* BN, recoiling N atom, hexagonal BN structure, bonded to 3 B, 192-atom cell at 0 K, at r2SCAN+rVV10's lattice, kicked about 3° off [0001], 88° from pointing at a bonded neighbour, on a line that passes 0.2 Å from the B atom 3.2 Å ahead, one trajectory after a recoil of 32.6 eV: r2SCAN molecular dynamics PKA displacement at t = 25.64 fs 2.33 Å, PKA displacement at t = 39.73 fs 2.58 Å, PKA displacement at t = 58.74 fs 2.97 Å, PKA displacement at t = 87.69 fs 2.76 Å, PKA displacement at t = 132.08 fs 2.31 Å, PKA displacement at t = 195.69 fs 2.69 Å
* cubic aluminum antimonide (AlSb) [F-43m], Al PKA, bonded to 4 Sb, 144-atom cell at 0 K, kicked along [1 1 0.17], 28° from pointing at a bonded neighbour, on a line that passes 0.5 Å from the Al atom 4.3 Å ahead, one trajectory after a recoil of 15.7 eV: r2SCAN molecular dynamics PKA displacement at t = 36 fs 2.57 Å, PKA displacement at t = 53.74 fs 3.65 Å, PKA displacement at t = 81.68 fs 4.36 Å, PKA displacement at t = 122.09 fs 5.45 Å, PKA displacement at t = 182.39 fs 5.64 Å, PKA displacement at t = 273.4 fs 5.69 Å
* tungsten disulfide (WS$_{2}$), W PKA, 2H polytype, bonded to 6 S, 150-atom cell at 0 K, at r2SCAN+rVV10's lattice, kicked along [-1 0.52 0.48 0.11], 36° from pointing at a bonded neighbour, on a line that passes 0.9 Å from the W atom 3.0 Å ahead, one trajectory after a recoil of 35.7 eV: r2SCAN molecular dynamics PKA displacement at t = 8.61 fs 0.52 Å, PKA displacement at t = 12.54 fs 0.74 Å, PKA displacement at t = 18.97 fs 1.07 Å, PKA displacement at t = 27.6 fs 1.45 Å, PKA displacement at t = 42.9 fs 1.87 Å, PKA displacement at t = 62.16 fs 2.15 Å
* cubic aluminum arsenide (AlAs) [F-43m], As PKA, bonded to 4 Al, 144-atom cell at 0 K, kicked along [1 0.08 0.09], 55° from pointing at a bonded neighbour, on a line that passes 1.5 Å from the Al atom 4.5 Å ahead, one trajectory after a recoil of 14.3 eV: r2SCAN molecular dynamics PKA displacement at t = 6.74 fs 0.41 Å, PKA displacement at t = 8.65 fs 0.52 Å, PKA displacement at t = 12.59 fs 0.74 Å, PKA displacement at t = 18.9 fs 1.07 Å, PKA displacement at t = 28.21 fs 1.51 Å, PKA displacement at t = 41.62 fs 2.07 Å